Calculated properties

- NaFeSe2 in C2221: HSEsol total magnetic moment per atom 0.00 μ_B/atom
- La2ScTiO6 in Pm: WC total magnetic moment per atom 0.10 μ_B/atom
- Fe2CoPt in Pmm2: PBE+rVV10L total magnetic moment per atom 1.95 μ_B/atom
- TaW2ReSe8 in Pmm2: DFT (PBE) total magnetic moment per atom 0.00 μ_B/atom
- Fe3CoPt3Ni5 in Pmm2, +3% (001) biaxial strain, out-of-plane dimension fixed: PW91 total magnetic moment per atom 1.25 μ_B/atom
- Y2MnO4 in Cmce: DFT (r2SCAN) total magnetic moment per atom 0.00 μ_B/atom
- Li2NbOsO6 in R3, (0001) in-plane biaxial strain of -0.8%: DFT (r2SCAN) total magnetic moment per atom 0.30 μ_B/atom
- ReMnAl2Pb2 in P-4m2: rSCAN total magnetic moment per atom 0.49 μ_B/atom